Calculated properties

CH2CCHC adsorbed on Ir(111); optB88-vdW//rev-vdW-DF2 (remark: the same calculation in rev-vdW-DF2 missed its lab check); formation energy (against CH4(g) and H2(g)): 3.73 eV
an O vacancy near the interface of amorphous HfO2 on amorphous InGaZnO4, 0.7 Å into the amorphous InGaZnO4 from interface 1, at a site bonded to 1 Hf + 1 In + 1 Zn, Fermi level at the VBM of amorphous InGaZnO4, against O2 molecules; HISS (remark: one site in one model; not checked against measurements); formation energy (charge 0): 4.38 eV
one N atom replacing one O atom in a-In2O3, mean over sites, Fermi level at the conduction band minimum, against ½N2 and ½O2; HISS (remark: a learned potential made the glass; not checked against measurements, and a related check on crystals missed; a single hole may be bound too weakly); formation energy (charge 0): 4.81 eV
interstitial N2 in low-density a-InGaZnO4 (5.24 g/cm³), at a site beside a void where it rests at charge 0 as an N2 molecule, with N bonded to no metal, and N bonded to no metal, Fermi level at the conduction band minimum, against N2 gas; DFT-r2SCAN (remark: a learned potential made the glass; not checked against measurements; without dispersion; one site in one model); formation energy (charge 0): -0.14 eV
oxygen interstitial (O_i) in a-In-Ga-Zn-O with In:Ga:Zn = 10:1:1, at a site where it rests at charge 0 as a peroxide ion, with O bonded to In at 2.29 Å, In at 2.37 Å, and O bonded to Zn at 2.07 Å, In at 2.18 Å, In at 2.30 Å, Fermi level at the conduction band minimum, against ½O2; HSE06 (relaxed in HSE06) (remark: a learned potential made the glass; not checked against measurements, and a related check on crystals missed; one site in one model); formation energy (charge 0): 1.11 eV; formation energy (charge -1): 0.45 eV; formation energy (charge -2): -0.25 eV
CCHCHCHCHC on the (10-11) surface of ruthenium; r2SCAN+rVV10//rev-vdW-DF2 (remark: the same calculation in rev-vdW-DF2 missed its lab check); formation energy (against CH4(g) and H2(g)): 4.64 eV
interstitial O in amorphous In-Ga-Zn oxide (In:Ga:Zn = 2:3:1), at a site where it rests at charge 0 as a peroxide ion, with O bonded to In at 2.11 Å, In at 2.17 Å, and O bonded to In at 2.12 Å, In at 2.12 Å, Fermi level at the conduction band minimum, against ½O2; HISS (remark: a learned potential made the glass; not checked against measurements, and a related check on crystals missed; a single hole may be bound too weakly; one site in one model; a lower form of another sort isn't counted); formation energy (charge -1): -0.09 eV
cyclic surface species [CH(Si)CHCHCHCH] on the Si termination of TaSi2(10-12); rev-vdW-DF2 (remark: this method missed its lab check); formation energy (against SiH4(g), CH4(g) and H2(g)): 4.50 eV
Pt(CH2)(CH3) adsorbed on Si-terminated PtSi(011) (axes b < a < c); optB88-vdW//rev-vdW-DF2 (remark: the same calculation in rev-vdW-DF2 missed its lab check); formation energy (against Pt(s), CH4(g) and H2(g)): 1.34 eV
N2 molecule at an interstitial site in amorphous InGaZnO with an In:Ga:Zn ratio of 1:4:1, at a site beside a void where it rests at charge 0 as an N2 molecule, with N bonded to no metal, and N bonded to no metal, Fermi level at the conduction band minimum, against N2 gas; DD-PBE0 (remark: a learned potential made the glass; not checked against measurements; without dispersion; one site in one model); formation energy (charge 0): 1.03 eV
nitrogen substituting for oxygen in amorphous indium gallium zinc oxide (In:Ga:Zn = 4:1:1), at an O site originally bonded to In at 2.08 Å, In at 2.12 Å, In at 2.13 Å, Fermi level at the conduction band minimum, against ½N2 and ½O2; DFT-HSE06 (remark: a learned potential made the glass; not checked against measurements, and a related check on crystals missed; a single hole may be bound too weakly; one site in one model); formation energy (charge 0): 4.40 eV
N on O's site in amorphous In-Ga oxide (In:Ga = 1:5), at an O site originally bonded to Ga at 1.84 Å, Ga at 1.90 Å, Ga at 1.98 Å, Fermi level at the conduction band minimum, against ½N2 and ½O2; HSE06 (relaxed in HSE06) (remark: a learned potential made the glass; not checked against measurements, and a related check on crystals missed; one site in one model; includes a lasting rearrangement of the glass); formation energy (charge -1): 3.38 eV
MoO2(CH3)I on the (321) surface of molybdenum; optB88-vdW//rev-vdW-DF2 (remark: the same calculation in rev-vdW-DF2 missed its lab check; some starts fell apart, so it may be short-lived); formation energy (against Mo(s), CH4(g), HI(g), H2O(g) and H2(g)): -5.43 eV
N2 molecule at an interstitial site in amorphous InGaZnO with an In:Ga:Zn ratio of 2:1:3, at a site beside a void where it rests at charge 0 as an N2 molecule, with N bonded to no metal, and N bonded to Zn at 2.20 Å, Fermi level at the conduction band minimum, against N2 gas; HISS (remark: a learned potential made the glass; not checked against measurements; without dispersion; one site in one model); formation energy (charge 0): 1.74 eV
an O vacancy near the interface of amorphous ZrO2 on amorphous Al2O3, 3.0 Å into the amorphous Al2O3 from interface 1, at a site bonded to 3 Al, Fermi level at the VBM of amorphous ZrO2, against O2 molecules; DFT-HSE06 (remark: one site in one model; not converged with the cell's size; a lower structure may be missing; not checked against measurements); formation energy (charge +2): -2.45 eV
peroxide O-O dimer (self-trapped holes, defect charge +2) in amorphous In-Zn-O (5:1 In:Zn), on atoms within a few Å of an O site at the top of the valence band, originally bonded to Zn at 1.97 Å, Zn at 1.99 Å, In at 2.11 Å, In at 2.28 Å, Fermi level at the conduction band minimum, against the perfect film; DFT-HSE06 (remark: a learned potential made the glass; not checked against measurements, and a related check on crystals missed; one site in one model); formation energy (charge +2): 1.88 eV
SiHF/NiSi(010) (Ni/Si-terminated, axis convention b < a < c); optB88-vdW//rev-vdW-DF2 (remark: the same calculation in rev-vdW-DF2 missed its lab check); formation energy (against HF(g), SiH4(g) and H2(g)): -2.19 eV
SiCl3 on the Si-terminated (110) surface of Mo3Si; RPBE//rev-vdW-DF2 (remark: the same calculation in rev-vdW-DF2 missed its lab check); formation energy (against HCl(g), SiH4(g) and H2(g)): -2.56 eV
CH3N(C)CH2 on the (0001) surface of cobalt; rev-vdW-DF2 (remark: this method missed its lab check); formation energy (against CH4(g), NH3(g) and H2(g)): 3.37 eV
acac adsorbed on Cu(111), acac: acetylacetonate; rev-vdW-DF2 (remark: this method missed its lab check); formation energy (against CH4(g), H2O(g) and H2(g)): 5.02 eV
interstitial H near the interface of a-SiO2 on a-InGaZnO4 (interface model 2), 5.0 Å into the amorphous InGaZnO4 from interface 1, bonded to 1 O at charge +1, bonded to 2 In at charge -1, Fermi level at the VBM of amorphous InGaZnO4, against H2 molecules; DFT-HSE06 (remark: one site in one model; not checked against measurements); formation energy (charge +1): -2.93 eV; formation energy (charge -1): 3.92 eV
adsorbed SiI on silicon-terminated MoSi2(10-11) (hexagonal polymorph); r2SCAN+rVV10//rev-vdW-DF2 (remark: the same calculation in rev-vdW-DF2 missed its lab check); formation energy (against SiH4(g), HI(g) and H2(g)): -1.86 eV
PF2 on the Si-terminated (110) surface of Mo5Si3; r2SCAN+rVV10//rev-vdW-DF2 (remark: the same calculation in rev-vdW-DF2 missed its lab check); formation energy (against HF(g), PH3(g) and H2(g)): -2.67 eV
Si vacancy near the interface of pseudomorphic Si0.75Ge0.25 on Si(001), 3.4 Å into the Si0.75Ge0.25 from interface 1, at a site bonded to 4 Si, Fermi level at the VBM of Si0.75Ge0.25, against Si; DFT-HSE06 (remark: one site in one model; not checked against measurements); formation energy (charge +2): 4.33 eV; formation energy (charge +1): 4.08 eV; formation energy (charge -2): 4.66 eV
TaI adsorbed on Al-terminated Al3Ta(110); optB88-vdW//rev-vdW-DF2 (remark: the same calculation in rev-vdW-DF2 missed its lab check); formation energy (against Ta(s), HI(g) and H2(g)): -0.35 eV
Al/Co-terminated CoAl(110) with adsorbed CH2NH2; RPBE//rev-vdW-DF2 (remark: the same calculation in rev-vdW-DF2 missed its lab check); formation energy (against CH4(g), NH3(g) and H2(g)): 1.37 eV
N on O's site in amorphous In-Ga-Zn oxide (In:Ga:Zn = 1:3:2), at an O site originally bonded to Ga at 1.79 Å, Zn at 1.94 Å, Zn at 2.10 Å, In at 2.41 Å, Fermi level at the conduction band minimum, against ½N2 and ½O2; DFT-HSE06 (remark: a learned potential made the glass; not checked against measurements, and a related check on crystals missed; a single hole may be bound too weakly; one site in one model); formation energy (charge 0): 4.90 eV
SiFCH3 on the Si-terminated (111) surface of NiSi2; rev-vdW-DF2 (remark: this method missed its lab check); formation energy (against CH4(g), SiH4(g), HF(g) and H2(g)): -1.17 eV
cyclo[CH2CH2CH2CH2CH2CH2CH2CH] adsorbed on Al/Ir-terminated IrAl(110); optB88-vdW//rev-vdW-DF2 (remark: the same calculation in rev-vdW-DF2 missed its lab check); formation energy (against CH4(g) and H2(g)): 5.37 eV
Ta(CH3O)3(NH2)/ε-TaN(10-11) (N-terminated surface); optB88-vdW//rev-vdW-DF2 (remark: the same calculation in rev-vdW-DF2 missed its lab check); formation energy (against Ta(s), CH4(g), H2O(g), NH3(g) and H2(g)): -4.07 eV
HCO on the Si-terminated (111) surface of CoSi2; optB88-vdW//rev-vdW-DF2 (remark: the same calculation in rev-vdW-DF2 missed its lab check); formation energy (against CH4(g), H2O(g) and H2(g)): 1.41 eV
CH3NC(CH3)NC adsorbed on Al/Rh-terminated RhAl(110); r2SCAN+rVV10//rev-vdW-DF2 (remark: the same calculation in rev-vdW-DF2 missed its lab check); formation energy (against CH4(g), NH3(g) and H2(g)): 5.33 eV